DFT results

Compound  Case  Functional  Remark  Result
vitreous HfAl2O5  one triplet O2 molecule, at the limiting aperture of a single model cell, centered 1.74 Å from the closest atom of the undeformed glass, with a nearest contact of 1.92 Å from diffusant O to network Al  transition-state theory on r²SCAN+rVV10  not checked against measurements; a learned potential made the glass; bonds of the glass change; the search can miss sites where the gas takes an electron or reacts; for the intact gas, which may also react with the glass; what the saddle joins is unconfirmed; the gas is partly an ion, which semilocal DFT favours; some of the gas's spin passes to the glass; one of the path's saddles is unconfirmed, so the barrier may be too low; a lower path may be missing; the top is approximate, as no saddle converged; uncertain by an order of magnitude or more; a real film may be far more permeable  decadic logarithm of the gas permeability coefficient in mol·m⁻¹·s⁻¹·Pa⁻¹ for that cell at infinite dilution and 25 °C -88.5; decadic logarithm of the gas permeability coefficient in mol·m⁻¹·s⁻¹·Pa⁻¹ for that cell at infinite dilution and 200 °C -61.7; decadic logarithm of the gas permeability coefficient in mol·m⁻¹·s⁻¹·Pa⁻¹ for that cell at infinite dilution and 400 °C -48.1
vitreous As2Se3  one HF molecule, at the limiting aperture of a single model cell, centered 1.81 Å from the closest atom of the undeformed glass, with a nearest contact of 2.14 Å from diffusant H to network Se  transition-state theory on r²SCAN+rVV10  not checked against measurements; a learned potential made the glass; a lower path may be missing; uncertain by an order of magnitude or more; a real film may be far more permeable  decadic logarithm of the gas permeability coefficient in mol·m⁻¹·s⁻¹·Pa⁻¹ for that cell at infinite dilution and 200 °C -17.5; decadic logarithm of the gas permeability coefficient in mol·m⁻¹·s⁻¹·Pa⁻¹ for that cell at infinite dilution and 400 °C -16.5
amorphous La2Si2O7  one H2O molecule  transition-state theory on r²SCAN on r²SCAN+rVV10 geometries  not checked against measurements; a learned potential made the glass; for the intact gas, which may also react with the glass; uncertain by an order of magnitude or more; a real film may be far more permeable; in some cells what the saddle joins is unconfirmed, or the barrier is only a lower bound for its path, or a lower path may be missing  log₁₀[P/(mol m⁻¹ s⁻¹ Pa⁻¹)] for the dilute gas at 200 °C, 5-cell median -27.4; log₁₀[P/(mol m⁻¹ s⁻¹ Pa⁻¹)] for the dilute gas at 400 °C, 5-cell median -24.2; log₁₀[P/(mol m⁻¹ s⁻¹ Pa⁻¹)] for the dilute gas at 900 °C, 5-cell median -20.8
vitreous GeS2  one H2O molecule, at one cell's bottleneck, in a ring of 9 Ge and 9 S atoms, centred 2.72 Å from the nearest atom of the undisturbed glass, closest contact H to S 2.31 Å  transition-state theory on r²SCAN+rVV10  not checked against measurements; a learned potential made the glass; a lower path may be missing; uncertain by an order of magnitude or more; a real film may be far more permeable  decadic logarithm of the gas permeability coefficient in mol·m⁻¹·s⁻¹·Pa⁻¹ for that cell at infinite dilution and 200 °C -13.2; decadic logarithm of the gas permeability coefficient in mol·m⁻¹·s⁻¹·Pa⁻¹ for that cell at infinite dilution and 400 °C -13.4